When the reaction Mo(cht)(CO)2* + H2 → Mo(cht)(CO)2(H2) (which leaves the surface) on amorphous Si3N4 with 4.3 NH2 and 4.3 NH per nm², carrying the product of Mo(cht)(CO)3 → Mo(cht)(CO)2* + CO (1.16 nm² cell) is calculated with HSE06-D3(BJ)//r²SCAN+rVV10 (remark: not checked against measurements; its edge-sharing tetrahedra may be unusually reactive; one patch of a glass that a learned potential made; the slab has a lower form), the E(adsorbed products) − E(separated reactants) is 0.49 eV, the overall reaction energy, separated reactants to separated products is 1.24 eV and the energy of desorption of the volatile product is 0.75 eV. When an O atom (bonded to 2 In, 1 Ga and 1 Zn; 3.24 Å from the defect) at interstitial H (charge -1; as a hydroxyl; nearest metals Zn at 2.4 Å, Zn at 2.5 Å, In at 2.6 Å, Zn at 3.0 Å and Ga at 3.4 Å) in amorphous-phase InGaZnO$_{4}$ is calculated with r²SCAN (remark: not checked against measurements; a learned potential made the glass; metals trap two of the electrons, and in HSE06 such forms are almost never as stable as charge +1; without the cell's charged background, about 0.2 eV higher per unit of positive charge; with the core hole its sign may differ), the O 1s binding energy shift without final-state effects, relative to the O average in the defect-free film is 0.76 eV and the initial-state oxygen 1s core-electron binding energy minus that of the same atom without the defect is 0.15 eV. When the Co_4 cluster on α-cristobalite SiO$_{2}$(101) with 4.9 Si-CH$_{3}$ groups per nm² (most stable cluster geometry obtained, surface reaction not included) is calculated with r²SCAN+rVV10 (remark: this method missed its lab check; rests on an intact structure that is metastable against reacting with the surface), the island binding energy per atom with respect to well-separated adatoms (> 0 if bound) is 1.53 eV, the E$_{b}$/n relative to isolated gas-phase atoms (positive = bound) is 2.08 eV and the binding energy relative to separate adsorbed clusters of 2 and 2 atoms (positive if bound) is 2.40 eV. We ran HSE06 on interstitial-type H defect near the boundary of non-crystalline ZrO$_{2}$ on non-crystalline Al$_{2}$O$_{3}$ (z = 2.8 Å into a-ZrO$_{2}$ (z = 0 at interface 1), nearest bonded atoms 1 O at q = +1 and 2 Zr at q = -1, ε$_{F}$ = ε$_{VBM}$ of a-ZrO$_{2}$, μ set by molecular H$_{2}$) (remark: one site in one model; not checked against measurements) and found that its E$_{form}$(q = -1) is 4.43 eV.